Computed values

Calculations on Co2VSe3 (P21/m, No. 11) with r²SCAN yield a D_calc of 5.49 g/cm³, a ΔE vs. competing phases of 62 meV per atom, an atomisation energy per atom of 4.13 eV/atom and a total density of states (TDOS) at EF of 0.10 per eV per atom. Calculations on the (102) surface of TmWC2 (Pnma) with r²SCAN yield an E_surf of 2.0 J/m2. Calculations on NaV3O7 (Pnma) with r²SCAN yield a D_calc of 3.49 g/cm³, a ΔE vs. competing phases of 38 meV per atom and an atomisation energy per atom of 5.73 eV/atom. With r²SCAN, we obtain for the (10-14) face of beta-PrZnPO an E_surf of 0.7 J/m2. Calculations on the (01-12) surface of V7Mo (R-3m) with r²SCAN yield an E_surf of 2.5 J/m2. With HSE, we obtain for MgB4 (magnesium tetraboride) (Pnma, No. 62) a theoretical smallest direct gap of 1.09 eV. With r²SCAN, we obtain for the (130) surface of BaMgO2 (Cmcm) an E_surf of 0.8 J/m2. With RPBE, we obtain for the (111) face of A15 V3Co (slab: large) a DFT-RPBE adsorption energy E_ads of S of -3.319 eV. With optB86b-vdW, we obtain for MgGa2SiN4 (I-42m, No. 121) an E_form of -0.9 eV/atom. With r²SCAN, we obtain for NdIr2Al2 (P4/nmm, No. 129) a B0 of 146 GPa. Calculations on PdTe4 (Pmna, No. 53) with r2SCAN+rVV10 yield an average volume per atom of 28 Å^3/atom. Calculations on the (10-12) face of LaAlSi2 (P-3m1, No. 164) with r²SCAN yield an Ead (intact H2, r2SCAN) of -0.15 eV.